{"compound": "Pb4SnS5", "space_group": "C2/m", "method": "HSE06 hybrid DFT", "density [g cm⁻³]": 7.026, "mean nearest-neighbor separation [Å]": 2.948, "cell parameter a [Å]": 13.93, "cell parameter along the b axis [Å]": 4.199, "lattice parameter c [Å]": 10.29, "conventional unit-cell parameter β [°]": 119.5}
{"compound": "ScTeH", "space_group": "P-6m2", "method": "r2SCAN meta-GGA", "density [g cm⁻³]": 5.732, "mean nearest-neighbor separation [Å]": 2.454, "cell parameter a [Å]": 3.800, "lattice parameter c [Å]": 4.021, "average distance from the Te site to its 12 nearest neighbors [Å]": 2.976}